Computed values

HSE06+D3 predicts that Sn₅O₆ (space group P2₁/c) has a theoretical lowest direct bandgap of 2.02 eV, a calculated density of 6.29 g/cm3 and a decomposition energy (negative if stable) of 53 meV atom⁻¹.
r2SCAN meta-GGA gives Mo₂RuAl₄B₂ (space group I-4m2) a theoretical VBM–CBM gap of 0.00 eV.
r2SCAN+rVV10 gives RbAg₂ (space group P6/mmm) a bulk modulus B of 25 GPa.
r2SCAN meta-GGA predicts that Ba₂VMoO₆ (space group Fm-3m) has a heat of formation of -2.84 eV per atom.
HSE06 hybrid DFT predicts that CaGeN2 (space group Pca21) has a theoretical VBM–CBM gap of 3.81 eV.
r2SCAN+rVV10, without spin-orbit coupling predicts that Tl₂PtI₆ (space group P2₁/c) has an effective mass of electrons of 0.61 m0.
G0W0@r2SCAN predicts that BeGa₂O₄ (space group Pnma) (start: r²SCAN, carriers: holes) has a minimum directional hole effective mass (G₀W₀) of 1.49 m0, a G₀W₀ quasiparticle hole mass in the direction of largest mass of 1.90 m0, an assured valence-band density of states effective mass in the G0W0 approximation of 1.52 m0, a p-type Fermi surface complexity factor N_v*K* from G0W0 of 0.9 and an assured G₀W₀ valence-band complexity factor of 0.9.
r2SCAN meta-GGA gives a (110)-oriented surface of magnesium silicon arsenide (MgSiAs₂) (space group Pna2₁) (remark: may be polar) a surface formation energy of 0.72 J m⁻².
r2SCAN+rVV10 gives MgAl₂Te₄ (space group Amm2) a calculated density of 4.33 g/cm3, a decomposition energy (negative if stable) of 51 meV atom⁻¹ and an E_coh of 3.40 eV per atom.
r2SCAN+rVV10 gives Tl₂SmCl₅ (space group Pnma) a maximum acousto-optic figure of merit M_2 for longitudinal waves of 51.25 10⁻¹⁵ s³/kg, a Brillouin figure (n⁷p²/ρv)_max of 627.9 10⁻⁹ m² s/kg, an orientation-averaged dn/dp of 36.50 10⁻³ per GPa and a highest photoelastic stress coefficient of 13.1 per TPa.
rev-vdW-DF2 gives PbB₂O₃F₂ (space group P31m) a cell volume per atom of 10.5 Å³ per atom.
r2SCAN meta-GGA gives a (01-12)-oriented surface of HfTaCN (space group P-3m1) an E_vac − E_F of 3.86 eV.
DD-r2SCANH gives Be9Si3N10 (space group Pm) a theoretical VBM–CBM gap of 6.32 eV.
r2SCAN+U+rVV10 gives V(O₂)F₃ (space group Cmcm) a total magnetic moment per atom of 0.00 μB/atom.
r2SCAN+rVV10 gives La₄O₄(O₂)₃ (space group C2/m) a calculated density of 5.72 g/cm3, a decomposition energy (negative if stable) of 63 meV atom⁻¹ and an E_coh of 5.93 eV per atom.
r2SCAN+rVV10 gives Li₂CaSe₂ (space group P-3m1) a cell volume per atom of 20.9 Å³ per atom.